First-principles data

Formula  Space group  Case  Method  Remark  Result
amorphous-phase InGaZnO4  -  reaction Ga-O + H2 → Ga-H + H-O of one molecule with one Ga-O bond, single site picked for low TS energy, d(Ga–O) = 1.89 Å, attacked Ga coordination 5 O, leaving O coordination 2 Ga + 1 Zn, angles to the bond at that O = 96°, 149°  transition-state theory on r²SCAN+rVV10  not checked against measurements; a learned potential made the glass; other bonds change too; the search is unsure in glasses with a metal; reducing the cations instead may be far more favourable; the attacked bond doesn't fully break; no tunnelling or back reaction  log10 of the rate in s⁻¹, normalized per bond, at the equilibrium gas loading for 1 bar and 400 °C -1.4; log10 of the rate in s⁻¹, normalized per bond, at the equilibrium gas loading for 1 bar and 900 °C 2.0
adsorbed CNH on Si-terminated CoSi2(111)  -  -  rev-vdW-DF2  -  nearest surface Co distance from adsorbate C 1.77 angstrom; C-N bond length of the adsorbed species 1.20 angstrom; N-H bond length of the adsorbed species 1.01 angstrom
CH2NH2* → CHNH2* + H* on Ru(10-15)  -  -  RPBE//rev-vdW-DF2  not checked against measurements  energy of reaction with all species adsorbed separately 0.07 eV
amorphous SiO2 film surface with an areal OH density of 4.1/nm²  -  (2,4-dimethylpentadienyl)(ethylcyclopentadienyl)ruthenium adsorbed, 1.45 nm² supercell  ωB97M-V//r²SCAN+rVV10  not checked against measurements; one patch of a glass that a learned potential made; the slab has a lower form  molecular ΔE_ads (negative for binding) -1.32 eV
diamond cubic Si  Fd-3m  H_i–In_Si pair, most stable geometry for each charge state  r2SCAN  -  lowest eigenvalue of the elastic dipole tensor in charge state 0 (positive for lattice expansion) 10.0 eV; second-largest principal component of the elastic dipole tensor for charge state 0 (positive if the defect expands the lattice) 11.5 eV; maximum eigenvalue of the elastic dipole tensor Pij for q = 0 (positive = expansive) 12.6 eV
gas-phase dissociative ionization e⁻ + YMeCl2 → YMeCl + Cl⁺ + 2 e⁻  -  -  r²SCAN-D4//ωB97X-D3(BJ)  not checked against measurements  thermochemical threshold Eth(0 K) 18.35 eV
the aqueous conversion of [TaF3(OH)2(H2O)] (octahedral, singlet) to [TaOF3(H2O)2] (octahedral, singlet)  -  balanced by liquid water  ωB97M-V/SMD//B3LYP-D4 with no outer waters  not checked against measurements  standard Gibbs free energy change at 25 °C 3.4 kJ/mol
a-InGaO (In:Ga = 3:1)  -  O atom (bonded to 3 In at 2.06 to 2.10 Å), defect-free, melt-quenched sample 4  r²SCAN with semicore states  such values missed their lab check; a learned potential made the glass  ¹⁷O quadrupolar coupling constant C_Q 4.43 MHz